{"formula": "CH3I adsorbate on a Si/Ti-terminated (131) slab of C54-type TiSi2 (bulk axes a < b < c)", "xc": "rev-vdW-DF2", "smallest bond length between I of the adsorbate and Ti of the surface [Å]": 2.81, "C–H bond length in the adsorbate [Å]": 1.09, "C–I bond length in the adsorbate [Å]": 2.18}